DFT (r2SCAN) run on Sr₂SiS₄(1 2 1) (space group Pnma) finished: valence band maximum below the vacuum level = 5.2 eV
DFT (r2SCAN) run on Sc₇La₈SrO₂₄(0 2 1) (space group P1̄) finished: valence band maximum below the vacuum level = 5.7 eV